Computed values

## TiRuTe [#216], +3% biaxial strain in the (111) plane
DFT (r2SCAN) results
volume: 19.6 Å³/atom

## NbTi₃O₈ [#12], -1.2% biaxial strain in the (100) plane
GFN1-xTB (tight binding) results
energy relative to the unstrained cell: 1.771 meV/atom
mean in-plane stress, positive in tension: -2.700 GPa

## In₃GaN₄ [#215]
MACE-MPA-0 (machine-learned potential) results
lowest optical phonon at the zone centre (negative if imaginary): 115.5 cm⁻¹

## 4H-SiC, +2.25% biaxial strain in the (0001) plane
HSE06@PBE results
calculated band gap: 3.03 eV
measured: unstrained SiC (4H, P63mc): band gap = 3.28 eV (300 K)